Simulation summary

| Crystal | Space group | System | Method | Surface energy [J/m²] |
|---|---|---|---|---|
| inverse spinel Zn2SnO4 | Imma | (211) surface | r²SCAN+rVV10 | 1.45 |
| (110) CePt3B surface | P4mm, no. 99 | - | r2SCAN | 1.51 |